DFT results

Formula  Symmetry  System  Functional  Result
Ag1 Cu1  R$\bar{3}$m  -  mBEEF  DOS within ~0.4 eV of E$_{F}$ 0.276 states/eV per atom
C1 Pt3 Sr1  P4mm  -  PBEsol+SOC  DOS within ~0.4 eV of E$_{F}$ 0.236 states/eV per atom
As1 Dy2 O8 V1  I$\bar{4}$m2  superlattice period 1 + 1  PBEsol+U  hole effective mass (harmonic mean over directions) 3.735 m_0; max. atomic spin moment m$_{s}$ 4.925 μB
In2 N1 Ti2  R$\bar{3}$m  -  PET-OMat-S (machine-learned potential)  bulk modulus B 101 GPa
Fe1 Ni4 Pt1  Amm2  -  GAM  net spin moment 1.02 μB/atom
Au2 Sc1 Ti1  P2/m  superlattice period 2 + 2  SevenNet-l3i5 (machine-learned potential)  E$_{f}$ -0.61 eV per atom
CsKNb2N4  F-43m  -  AM05  computed band gap 1.71 eV
Bi1 La1 Li2 Se4  P2/m  -  DFT-PBEsol  hole effective mass (harmonic mean over directions) 0.322 m_0
Hf4RuRh3  Amm2  -  DFT-r2SCAN  E$_{f}$ -0.90 eV per atom
Sn1 Y1  Cmcm  -  r2SCAN+D3(BJ)  DOS within ~0.4 eV of E$_{F}$ 0.509 states/eV per atom
Ag3 In1 Sb1  Pmmn  -  DFT-PBEsol  volume per atom 20.1 Å³ per atom
Bi1 Sb1 Sc3 Te1  P2/m  superlattice period 1 + 1  DFT-r2SCAN  E$_{f}$ -1.12 eV per atom